## orthorhombic MgGePb$_{2}$N$_{4}$ (Aem2)
PBEsol results
density: 7.725 g/cm³
mean distance to the nearest neighbour: 2.010 Å
lattice constant a: 7.080 Å
lattice constant b: 7.411 Å
lattice constant c: 9.297 Å

## hexagonal NbSTe (P-6m2)
r²SCAN+D3(BJ) results
density: 6.148 g/cm³
mean distance to the nearest neighbour: 2.639 Å
lattice constant a: 3.463 Å
lattice constant c: 13.14 Å
mean distance from the Nb site to its 6 nearest neighbours: 2.639 Å

## rhombohedral AlKNCl (R3m)
PBE+D3(BJ) results
density: 1.871 g/cm³
mean distance to the nearest neighbour: 2.156 Å
lattice constant a: 3.956 Å
lattice constant c: 22.70 Å
mean distance from the K site to its 3 nearest neighbours: 2.577 Å

## cubic VTl$_{3}$Se$_{4}$ (I-43m), ε$_{biax}$ = -4.5% in the (001) plane
PBEsol results
density: 7.716 g/cm³
mean distance to the nearest neighbour: 2.569 Å
shortest distance from Se to its first shell of neighbours: 2.270 Å
longest distance from Se to its first shell of neighbours: 2.270 Å
strain normal to the (001) plane: 3.357 %

## tetragonal Pb$_{2}$CoMnGd$_{2}$ (P-4m2)
PBEsol results
density: 10.30 g/cm³
mean distance to the nearest neighbour: 2.819 Å
lattice constant a: 4.448 Å
lattice constant c: 6.866 Å
mean distance from the Gd site to its 10 nearest neighbours: 3.151 Å

## tetragonal TaLaBa$_{2}$O$_{6}$ (P4/mmm)
PBE results
density: 6.739 g/cm³
mean distance to the nearest neighbour: 2.287 Å
lattice constant a: 4.388 Å
lattice constant c: 8.835 Å
mean distance from the La site to its 6 nearest neighbours: 2.296 Å

## fluorite CdF$_{2}$, ε$_{biax}$ = -2.4% in the (001) plane
PBEsol results
density: 6.589 g/cm³
mean distance to the nearest neighbour: 2.310 Å
shortest distance from Cd to its first shell of neighbours: 2.310 Å
longest distance from Cd to its first shell of neighbours: 2.310 Å
strain normal to the (001) plane: 1.997 %
observed: unstrained CdF2 (Fm-3m): density = 6.33 g/cm³ (298 K)

## cubic AgAu (Pm-3m)
PBE results
density: 13.96 g/cm³
mean distance to the nearest neighbour: 2.866 Å
lattice constant a: 3.310 Å
shortest distance from Au to another atom: 2.866 Å

## Sn3In2O6 (I4/mmm)
r²SCAN results
density: 6.608 g/cm³
mean distance to the nearest neighbour: 2.143 Å
lattice constant a: 4.107 Å
lattice constant c: 20.31 Å
mean distance from the Sn site to its first shell of neighbours: 2.507 Å

## monoclinic ordered InP$_{0.75}$Sb$_{0.25}$ (Cm)
PBEsol results
density: 5.089 g/cm³
mean distance to the nearest neighbour: 2.573 Å
lattice constant a: 14.16 Å
lattice constant b: 4.263 Å
lattice constant c: 7.399 Å
β of the conventional cell: 100.0 °

## RuCoPtNi (Pmmm)
PBEsol results
remark: not the ground state
density: 13.90 g/cm³
mean distance to the nearest neighbour: 2.559 Å
lattice constant a: 3.541 Å
lattice constant b: 3.694 Å
lattice constant c: 3.778 Å
mean distance from the Ru site to its 12 nearest neighbours: 2.596 Å

## CoRhAl2 (P4/mmm)
PBE results
density: 7.059 g/cm³
mean distance to the nearest neighbour: 2.523 Å
lattice constant a: 2.948 Å
lattice constant c: 5.842 Å
mean distance from the Rh site to its 8 nearest neighbours: 2.591 Å

## Re3As2S3 (P-62m)
PBEsol results
density: 10.58 g/cm³
mean distance to the nearest neighbour: 2.415 Å
lattice constant a: 6.943 Å
lattice constant c: 3.026 Å
mean distance from the As site to its 14 nearest neighbours: 2.834 Å

## tetragonal CuPbH$_{4}$ (P4/mmm)
PBE results
density: 7.532 g/cm³
mean distance to the nearest neighbour: 1.859 Å
lattice constant a: 3.153 Å
lattice constant c: 6.094 Å
mean distance from the Cu site to its 8 nearest neighbours: 1.782 Å

## rhombohedral Ga$_{2}$O$_{3}$ (R3m)
PBEsol results
density: 6.056 g/cm³
mean distance to the nearest neighbour: 1.946 Å
lattice constant a: 3.153 Å
lattice constant c: 17.91 Å
shortest distance from Ga to another atom: 1.821 Å
observed: Ga2O3 (alpha, R-3c): density = 6.44 g/cm³

## tetragonal Zr$_{2}$HfN$_{3}$ (I4/mmm)
PBE results
density: 9.331 g/cm³
mean distance to the nearest neighbour: 2.266 Å
lattice constant a: 3.232 Å
lattice constant c: 13.73 Å
mean distance from the Zr site to its 6 nearest neighbours: 2.294 Å